orthorhombic ThLa2LiS5 (Cmc2_1, orthorhombic)
functional: r2SCAN meta-GGA
E_f: -2.2 eV/atom

rhombohedral CoLa7Br12 (R-3, rhombohedral)
functional: r2SCAN+rVV10
calculated minimum vertical gap between the valence and conduction bands: 0.31 eV